First-principles data

Formula	Symmetry	Method	Result
La6FeTl2	C2/m	r2SCAN+rVV10, with independent particles	imaginary refractive index k of the film at 193 nm 1.91; optical constant n of the film at a wavelength of 193 nm 0.70; thickness for OD 3 at 193 nm 61 nm
AgPt2Se4	P2/m	an optimally tuned hybrid (PBE-based)	tuned fraction of short-range exact exchange 23.1 %; quadratic spread of the Wannier function used to tune the functional 2.64 Å²